Simulation summary

MoO(C₆H₆)* → MoO* + C₆H₆* on Mo(110) | harmonic transition-state theory on RPBE//rev-vdW-DF2 (remark: the saddle has no imaginary mode on a rigid slab) | log10 of the forward rate constant in s⁻¹ (200 °C): 6.6 | log10 of the forward rate constant in s⁻¹ (300 °C): 7.7 | log10 of the forward rate constant in s⁻¹ (400 °C): 8.4 | log10 of the backward rate constant in s⁻¹ (300 °C, per site at unit coverages): 8.8
reaction Ru(CH2CHCH2)(CH2CCH2)(cod)* → Ru(CH2CHCH2)(cod)* + CH2CCH2* on Ru(0001), cod: 1,5-cyclooctadiene | harmonic transition-state theory on rev-vdW-DF2 (remark: this method missed its lab check on barriers; a bond is so stretched that an adsorbate may be little more than its pieces; the barrier may be far too high, as the path may not begin at the reactant's lowest pose) | log10 of the forward rate constant in s⁻¹ (200 °C): 7.4 | log10 of the forward rate constant in s⁻¹ (300 °C): 8.4 | log10 of the forward rate constant in s⁻¹ (400 °C): 9.1
surface reaction NH_ads + O_ads → OH_ads + N_ads on Rh(211) | harmonic transition-state theory on RPBE//rev-vdW-DF2 | log10 of the forward rate constant in s⁻¹ (200 °C, per site at unit coverages): 5.9 | log10 of the forward rate constant in s⁻¹ (300 °C, per site at unit coverages): 7.1 | log10 of the forward rate constant in s⁻¹ (400 °C, per site at unit coverages): 7.9 | log10 of the backward rate constant in s⁻¹ (300 °C, per site at unit coverages): 4.7